Simulation summary

GeTiTe₃ (No. 148) by MS-PBEl -> density of states within about 0.2 eV of the Fermi level 0.625 states/eV per atom, largest spin moment on one atom 0.521 μB
RuPtNi₂ (No. 119) by r2SCAN -> density of states within about 0.2 eV of the Fermi level 1.282 states/eV per atom, mean Fermi velocity 2.714 10⁵ m/s
ZrAu₂Ga (No. 225) by PBEsol (remark: doubtful) -> density of states within about 0.2 eV of the Fermi level 0.366 states/eV per atom
MnPd₄Al₅ (No. 123), (110) slab, film 4.3 angstroms in thickness by HSE06 (remark: doubtful) -> density of states within about 0.2 eV of the Fermi level 0.347 states/eV per atom, spin polarisation near the Fermi level -9.73 %
Au₅Zn₂ (No. 15), (001) slab, film 7.3 angstroms in thickness by r2SCAN (remark: doubtful) -> density of states within about 0.2 eV of the Fermi level 0.286 states/eV per atom
HfZrSeTe3 (Cm) by vdW-DF-C09 -> density of states within about 0.2 eV of the Fermi level 0.199 states/eV per atom
La₃As₂S (No. 71), (100) slab, film 8.5 angstroms in thickness by LDA -> density of states within about 0.2 eV of the Fermi level 0.527 states/eV per atom
LaYPS (No. 160) by r2SCAN+D3(BJ)+SOC -> density of states within about 0.2 eV of the Fermi level 0.334 states/eV per atom, mean Fermi velocity 7.075 10⁵ m/s
IrRh₂In₃ (No. 65), (010) slab, film 19.7 angstroms in thickness by r2SCAN+SOC -> density of states within about 0.2 eV of the Fermi level 0.424 states/eV per atom
Sc₃NiC₄ (No. 71) by HSE06 -> density of states within about 0.2 eV of the Fermi level 0.137 states/eV per atom
NbW₂S₅Te (No. 8), sheet, layer count 1 by r2SCAN -> density of states within about 0.2 eV of the Fermi level 0.330 states/eV per atom
Cu₇Zn₂ (No. 189), (10-10) slab, film 6.0 angstroms in thickness by r2SCAN -> density of states within about 0.2 eV of the Fermi level 0.321 states/eV per atom
TbTi₂Ga₄ (No. 139), (101) slab, film 12.6 angstroms in thickness by PBEsol -> density of states within about 0.2 eV of the Fermi level 1.738 states/eV per atom, spin polarisation near the Fermi level -53.81 %, largest spin moment on one atom 5.947 μB
CaAuIn2 (Cmcm), (001) surface, 11.3 Å film by vdW-DF-cx -> density of states within about 0.2 eV of the Fermi level 0.680 states/eV per atom
Nb₂Co₃Cu (No. 40), (110) slab, film 8.5 angstroms in thickness by HSE06 -> density of states within about 0.2 eV of the Fermi level 0.429 states/eV per atom, spin polarisation near the Fermi level -3.99 %, largest spin moment on one atom 2.171 μB
NiSi (No. 12) by HSE06 -> density of states within about 0.2 eV of the Fermi level 0.227 states/eV per atom, mean Fermi velocity 8.911 10⁵ m/s
CoPt₃ (No. 166), (11-20) slab, film 8.2 angstroms in thickness by HSE06 -> density of states within about 0.2 eV of the Fermi level 0.346 states/eV per atom, spin polarisation near the Fermi level -29.08 %, largest spin moment on one atom 2.477 μB
SrPt₂GaAl (No. 119), (100) slab, film 8.4 angstroms in thickness by r2SCAN -> density of states within about 0.2 eV of the Fermi level 0.431 states/eV per atom
MgScPt, (001) film, thickness ≈ 8 Å, indices referred to the ordered cell, Hf substituted for the outermost Sc by MVS -> density of states within about 0.2 eV of the Fermi level 0.650 states/eV per atom
Zr5Te4 (I4/m), (101) surface, 10.8 Å film by PBEsol -> density of states within about 0.2 eV of the Fermi level 0.795 states/eV per atom
Nb₂CoSi₂ (No. 12), (010) slab, film 3.7 angstroms in thickness by HSE12s -> density of states within about 0.2 eV of the Fermi level 0.506 states/eV per atom
Pt₃O₄ (No. 223), (111) slab, film 4.8 angstroms in thickness by r2SCAN -> density of states within about 0.2 eV of the Fermi level 1.200 states/eV per atom
ScPtAg (No. 129), (100) slab, film 8.7 angstroms in thickness by r2SCAN (remark: doubtful) -> density of states within about 0.2 eV of the Fermi level 0.495 states/eV per atom
GeSiC (No. 8), (010) slab, film 5.0 angstroms in thickness by r2SCAN -> density of states within about 0.2 eV of the Fermi level 0.349 states/eV per atom